Calculated properties

low-density amorphous InGaZnO4 (4.75 g/cm³), O atom (bonded to 2 In, 1 Ga and 1 Zn at 1.87 to 2.24 Å), defect-free, quenched sample 8 | r²SCAN (remark: such values missed their lab check; a learned potential made the glass; the sign means little, as η is near 1) | quadrupole coupling C_Q of ¹⁷O: -2.64 MHz | field-gradient asymmetry η: 0.93